{"formula": "ordered GaTe0.5Se0.5", "sg": "#62", "case": "two-dimensional (2D) nanosheet, 2 monolayers", "xc": "rVV10", "conduction band minimum below the vacuum level [eV]": 4.47}